Computed values

tetragonal GeO₂, (Hᵢ–Sb_{Ge}) defect complex | hybrid DFT (HSE06) (remark: at or just beyond a band edge in HSE06) | charge-state transition level (2+/0) referenced to the VBM: 3.74 eV | charge-state transition level (2+/0) under the CBM: 0.00 eV